Within HISS, interstitial H near the interface of HfO2/SiO2 on Si0.75Ge0.25(001) strained to Si (6.6 Å into the Si0.75Ge0.25 from interface 4, the lower (001) face of Si0.75Ge0.25 against SiO2, bonded to 2 Si at charge +1, bonded to 1 Si at charge -1) (remark: one site in one model; the same calculation in HSE06 missed its lab check) is found to have a (+1/-1) charge transition level above the VBM of Si₀.₇₅Ge₀.₂₅ of 0.75 eV.
interstitial H near the interface of pseudomorphic Si₀.₇₅Ge₀.₂₅ on Si(001) (4.1 Å into Si from interface 1, 2 Si bonds at q = +1, 1 Si bonds at q = -1) was studied in HSE06 (remark: one site in one model; its depth differs with its charge; this method missed its lab check), where its (+1/-1) charge transition level above the VBM of Si₀.₇₅Ge₀.₂₅ equals 0.52 eV, its Ec − E(+1/-1), Si₀.₇₅Ge₀.₂₅ equals 0.39 eV, its ε(+1/-1) − E_VBM, Si equals 0.78 eV and its CTL (+1/-1) depth below the Si CBM equals 0.34 eV.
A Si dangling bond (backed by two Si and one Ge, a centre of the Pb family) near the interface of SiO₂ on Si₀.₇₅Ge₀.₂₅(001) strained to the silicon lattice (0.9 Å from interface 1 on the Si₀.₇₅Ge₀.₂₅ side) was studied in HISS (remark: one site in one model; the same calculation in HSE06 failed its lab check on Si and SiC), where its (0/-1) charge transition level above the VBM of Si₀.₇₅Ge₀.₂₅ equals 0.89 eV.